DFT results

[rev-vdW-DF2] HfGeO4 in I41/a: electron effective mass = 0.73 m_e
[HSEsol] Zn2PCl in P3m1: computed band gap = 0.30 eV